First-principles data

Q: What does DFT (LDA) give for CrTiCN in R3m (remark: not the ground state)?
A: The calculated bandgap energy is 0.0 eV.

Task: estimate the DFT (LDA) result for L10 PdNi in P4/mmm.
Answer: calculated bandgap energy 0.0 eV

Q: What does B3LYP give for Tl₃AsS₃ in R3m (+4.5% shear, axes [0001] and [112̄0])?
A: The calculated bandgap energy is 1.8 eV.

Task: estimate the rSCAN result for ordered Ge₀.₇₅Si₁.₂₅C in P3m1 (at 4.5 gigapascals).
Answer: calculated bandgap energy 0.0 eV